DFT results

| formula | symmetry | method | theoretical band gap [eV] |
|---|---|---|---|
| B2 MgAu | Pm-3m | r2SCAN | 0.00 |
| Sr$_{2}$FeRuO$_{6}$ | P4/mmm | r2SCAN | 0.00 |
| BaThO3 | I4/mcm | HSE06 | 5.06 |
| TiGeBr$_{6}$ | C2 | HSE06+D3 | 1.84 |